| formula | symmetry | method | result | lab value |
|---|---|---|---|---|
| orthorhombic terbium palladium germanide Tb<sub>3</sub>Pd<sub>4</sub>Ge<sub>4</sub> | Immm | PBE | crystal density 9.44 g/cm3; energy above the lowest-energy combination of other phases -1 meV atom⁻¹; DOS at E<sub>F</sub> 0.66 per eV per atom | - |
| hexagonal PbO<sub>2</sub> (plumbic oxide) | P-62m | PBE | crystal density 10.64 g/cm3; energy above the lowest-energy combination of other phases 248 meV atom⁻¹; cohesive energy E<sub>c</sub> 3.61 eV/atom; DOS at E<sub>F</sub> 0.09 per eV per atom | PbO2 (tetragonal, P42/mnm): density = 9375 kg/m³ (293 K), cohesive energy = 3.3235 eV per atom (0 K) |
| cubic manganese cobalt phosphide MnCo<sub>2</sub>P | Fm-3m | r2SCAN | crystal density 7.77 g/cm3; energy above the lowest-energy combination of other phases 149 meV atom⁻¹; cohesive energy E<sub>c</sub> 4.35 eV/atom; DOS at E<sub>F</sub> 0.23 per eV per atom | - |
| trigonal lanthanum iridium phosphide La<sub>7</sub>Ir<sub>2</sub>P<sub>6</sub> | P-3m1 | PBEsol | crystal density 6.61 g/cm3; DOS at E<sub>F</sub> 0.35 per eV per atom | - |